Simulation summary

Q: What does r2SCAN+rVV10 give for Li2In4AlAs3Se4 (C2, no. 5)?
A: The elastic shear modulus is 22 GPa and the Young's modulus of elasticity is 56 GPa.